Calculated properties

Within r²SCAN+rVV10, CsEuI₃ in No. 127 is found to have a NN Eu–I separation of 3.18 Å and a NN Cs–I separation of 3.89 Å.